{"formula": "Na3Pb2", "sg": "Cmmm", "xc": "DFT-LDA", "remark": "doubtful", "density of states N(E) averaged over approximately EF ± 0.2 eV [states/eV per atom]": 0.305}
{"formula": "HfSiO4", "sg": "Cmmm", "case": "(010) surface, 13.0 Å film", "xc": "GGA-PBE", "remark": "doubtful: it includes the strain energy of another functional's geometry", "surface energy σ [J/m^2]": 1.19}
{"formula": "Sr2TiSnO6", "sg": "Fm-3m", "xc": "GGA-PBE", "E_form [eV/atom]": -2.67}
{"formula": "CsGaS2-mC16", "sg": "C2/c", "xc": "r2SCAN meta-GGA", "computed lowest direct bandgap [eV]": 3.775}
{"formula": "Mo3InSe3 (0001)", "sg": "P6_3/m", "case": "11.2 Å slab", "xc": "GGA-PBEsol", "WF [eV]": 4.53}
{"formula": "rock-salt PbS", "xc": "GGA-PBE", "E_form [eV/atom]": -0.55, "experiment": "formation enthalpy -100.4 kJ/mol, or -0.5203 eV/atom (298 K)"}
{"formula": "HfCoNiSi2 (1 0 0)", "sg": "I-4m2", "case": "3.7 Å slab", "xc": "GGA-PBE", "surface energy σ [J/m^2]": 2.08}
{"formula": "Zr3Si3N8", "sg": "R3", "case": "neutral missing N atom (next to 2 Si), 28-atom cell, μi = μi(pure element)", "xc": "PET-OMat-S (machine-learned potential)", "formation energy E_f [eV]": 3.36}
{"formula": "FeB-type HfSi (1 0 0)", "sg": "Pnma", "case": "17.1 Å slab", "xc": "r2SCAN meta-GGA", "surface energy σ [J/m^2]": 2.63}
{"formula": "MgGeP2", "sg": "I-42d", "xc": "r2SCAN meta-GGA", "atomic volume [Å³/atom]": 22.0}
{"formula": "CsCl-type TiFe (1 1 0)", "case": "4.1 Å slab", "xc": "MACE-MPA-0 (machine-learned potential)", "surface energy σ [J/m^2]": 2.26}
{"formula": "NbW", "sg": "Cmme", "case": "(010) surface, 6.9 Å film", "xc": "GGA-PBE", "surface energy σ [J/m^2]": 2.76}